CsCl-type LuPd (Pm-3m, #221) was studied in r²SCAN, where its imaginary dielectric function ε$_2$ (interband only) at 0.5 eV equals 1.2, its imaginary dielectric function ε$_2$ (interband only) at 0.75 eV equals 1.3, its imaginary dielectric function ε$_2$ (interband only) at 1 eV equals 6.0, its imaginary dielectric function ε$_2$ (interband only) at 1.25 eV equals 13, its imaginary dielectric function ε$_2$ (interband only) at 1.5 eV equals 12 and its imaginary dielectric function ε$_2$ (interband only) at 2 eV equals 4.1. Within r2SCAN+rVV10, Al1 Ir1 Sr2 (R3m, #160) is found to have an imaginary dielectric function ε$_2$ (interband only) at 0.5 eV of 70, an imaginary dielectric function ε$_2$ (interband only) at 0.75 eV of 36, an imaginary dielectric function ε$_2$ (interband only) at 1 eV of 13, an imaginary dielectric function ε$_2$ (interband only) at 1.25 eV of 8.4, an imaginary dielectric function ε$_2$ (interband only) at 1.5 eV of 6.3 and an imaginary dielectric function ε$_2$ (interband only) at 2 eV of 12. Within r²SCAN, SrRh2Zn3 (P6/mmm) is found to have an imaginary dielectric function ε$_2$ (interband only) at 3 eV of 12 and an imaginary dielectric function ε$_2$ (interband only) at 5 eV of 4.4. Within r²SCAN, K3 Os2 P3 (P2$_1$/m, #11) is found to have an imaginary dielectric function ε$_2$ (interband only) at 3 eV of 8.0 and an imaginary dielectric function ε$_2$ (interband only) at 5 eV of 4.8. Au3 Ca2 P1 (Pmm2, #25) was studied in r²SCAN, where its imaginary dielectric function ε$_2$ (interband only) at 0.5 eV equals 9.4, its imaginary dielectric function ε$_2$ (interband only) at 0.75 eV equals 11, its imaginary dielectric function ε$_2$ (interband only) at 1 eV equals 9.3, its imaginary dielectric function ε$_2$ (interband only) at 1.25 eV equals 14, its imaginary dielectric function ε$_2$ (interband only) at 1.5 eV equals 19 and its imaginary dielectric function ε$_2$ (interband only) at 2 eV equals 6.2. Within r²SCAN, Mo12 P7 (P-6, #174) is found to have an imaginary dielectric function ε$_2$ (interband only) at 3 eV of 19 and an imaginary dielectric function ε$_2$ (interband only) at 5 eV of 12. Al1 Ca2 Zn2 (C2/m, #12) was studied in r²SCAN, where its imaginary dielectric function ε$_2$ (interband only) at 3 eV equals 6.8 and its imaginary dielectric function ε$_2$ (interband only) at 5 eV equals 4.1. Pd1 Pt1 Te4 (P2/m, #10) was studied in r2SCAN+rVV10, where its imaginary dielectric function ε$_2$ (interband only) at 0.5 eV equals 85, its imaginary dielectric function ε$_2$ (interband only) at 0.75 eV equals 51, its imaginary dielectric function ε$_2$ (interband only) at 1 eV equals 43, its imaginary dielectric function ε$_2$ (interband only) at 1.25 eV equals 38, its imaginary dielectric function ε$_2$ (interband only) at 1.5 eV equals 36 and its imaginary dielectric function ε$_2$ (interband only) at 2 eV equals 26. Within r²SCAN, Mg5In6Ga (Immm) is found to have an imaginary dielectric function ε$_2$ (interband only) at 3 eV of 6.1 and an imaginary dielectric function ε$_2$ (interband only) at 5 eV of 1.2. TiTa2W2Mo4 (C2/m) was studied in r²SCAN, where its imaginary dielectric function ε$_2$ (interband only) at 0.5 eV equals 64, its imaginary dielectric function ε$_2$ (interband only) at 0.75 eV equals 40, its imaginary dielectric function ε$_2$ (interband only) at 1 eV equals 45, its imaginary dielectric function ε$_2$ (interband only) at 1.25 eV equals 38, its imaginary dielectric function ε$_2$ (interband only) at 1.5 eV equals 32 and its imaginary dielectric function ε$_2$ (interband only) at 2 eV equals 26. Within r²SCAN, Cu1 Pt4 Se8 (F-43m, #216) is found to have an imaginary dielectric function ε$_2$ (interband only) at 3 eV of 12 and an imaginary dielectric function ε$_2$ (interband only) at 5 eV of 5.3. Within r²SCAN, Fe3 H22 Mg4 Yb4 (P-43m, #215) is found to have an imaginary dielectric function ε$_2$ (interband only) at 3 eV of 1.6 and an imaginary dielectric function ε$_2$ (interband only) at 5 eV of 2.7. Nd2MgGe2 (P4/mbm) was studied in r²SCAN, where its imaginary dielectric function ε$_2$ (interband only) at 3 eV equals 17 and its imaginary dielectric function ε$_2$ (interband only) at 5 eV equals 7.8. Within r²SCAN, Al4 Zn3 (P6/mmm, #191) is found to have an imaginary dielectric function ε$_2$ (interband only) at 0.5 eV of 105, an imaginary dielectric function ε$_2$ (interband only) at 0.75 eV of 98, an imaginary dielectric function ε$_2$ (interband only) at 1 eV of 140, an imaginary dielectric function ε$_2$ (interband only) at 1.25 eV of 90, an imaginary dielectric function ε$_2$ (interband only) at 1.5 eV of 54 and an imaginary dielectric function ε$_2$ (interband only) at 2 eV of 22. CaIr2Al3 (Cmcm) was studied in r²SCAN, where its imaginary dielectric function ε$_2$ (interband only) at 0.5 eV equals 74, its imaginary dielectric function ε$_2$ (interband only) at 0.75 eV equals 64, its imaginary dielectric function ε$_2$ (interband only) at 1 eV equals 35, its imaginary dielectric function ε$_2$ (interband only) at 1.25 eV equals 21, its imaginary dielectric function ε$_2$ (interband only) at 1.5 eV equals 15 and its imaginary dielectric function ε$_2$ (interband only) at 2 eV equals 9.6. Within r²SCAN, Ru1 Zn5 Zr6 (Cmmm, #65) is found to have an imaginary dielectric function ε$_2$ (interband only) at 3 eV of 14 and an imaginary dielectric function ε$_2$ (interband only) at 5 eV of 7.5. Within r²SCAN, Ba2 Si3 (Cmcm, #63) is found to have an imaginary dielectric function ε$_2$ (interband only) at 0.5 eV of 37, an imaginary dielectric function ε$_2$ (interband only) at 0.75 eV of 33, an imaginary dielectric function ε$_2$ (interband only) at 1 eV of 29, an imaginary dielectric function ε$_2$ (interband only) at 1.25 eV of 15, an imaginary dielectric function ε$_2$ (interband only) at 1.5 eV of 7.4 and an imaginary dielectric function ε$_2$ (interband only) at 2 eV of 5.1. Ni8GaAs2 (Immm) was studied in r²SCAN, where its imaginary dielectric function ε$_2$ (interband only) at 0.5 eV equals 83, its imaginary dielectric function ε$_2$ (interband only) at 0.75 eV equals 68, its imaginary dielectric function ε$_2$ (interband only) at 1 eV equals 53, its imaginary dielectric function ε$_2$ (interband only) at 1.25 eV equals 35, its imaginary dielectric function ε$_2$ (interband only) at 1.5 eV equals 27 and its imaginary dielectric function ε$_2$ (interband only) at 2 eV equals 16. In3 Sc2 Zr1 (P4/mmm, #123) was studied in r²SCAN, where its imaginary dielectric function ε$_2$ (interband only) at 0.5 eV equals 44, its imaginary dielectric function ε$_2$ (interband only) at 0.75 eV equals 33, its imaginary dielectric function ε$_2$ (interband only) at 1 eV equals 21, its imaginary dielectric function ε$_2$ (interband only) at 1.25 eV equals 17, its imaginary dielectric function ε$_2$ (interband only) at 1.5 eV equals 14 and its imaginary dielectric function ε$_2$ (interband only) at 2 eV equals 17. In1 Th8 (I4/mmm, #139) was studied in r²SCAN, where its imaginary dielectric function ε$_2$ (interband only) at 3 eV equals 10 and its imaginary dielectric function ε$_2$ (interband only) at 5 eV equals 5.8. Within r²SCAN, P1 Pd5 Sb1 (P4/mmm, #123) is found to have an imaginary dielectric function ε$_2$ (interband only) at 3 eV of 13 and an imaginary dielectric function ε$_2$ (interband only) at 5 eV of 6.7. stannite-type copper cadmium tin selenide was studied in r²SCAN, where its imaginary dielectric function ε$_2$ (interband only) at 0.5 eV equals 3.7, its imaginary dielectric function ε$_2$ (interband only) at 0.75 eV equals 3.6, its imaginary dielectric function ε$_2$ (interband only) at 1 eV equals 4.3, its imaginary dielectric function ε$_2$ (interband only) at 1.25 eV equals 6.3, its imaginary dielectric function ε$_2$ (interband only) at 1.5 eV equals 8.3 and its imaginary dielectric function ε$_2$ (interband only) at 2 eV equals 4.3. Mn2 Nb3 V1 (P4/mmm, #123) was studied in r²SCAN, where its imaginary dielectric function ε$_2$ (interband only) at 3 eV equals 26 and its imaginary dielectric function ε$_2$ (interband only) at 5 eV equals 16. Within r²SCAN, Au3 La1 Pd1 (P2$_1$/m, #11) is found to have an imaginary dielectric function ε$_2$ (interband only) at 0.5 eV of 70, an imaginary dielectric function ε$_2$ (interband only) at 0.75 eV of 55, an imaginary dielectric function ε$_2$ (interband only) at 1 eV of 38, an imaginary dielectric function ε$_2$ (interband only) at 1.25 eV of 26, an imaginary dielectric function ε$_2$ (interband only) at 1.5 eV of 18 and an imaginary dielectric function ε$_2$ (interband only) at 2 eV of 14.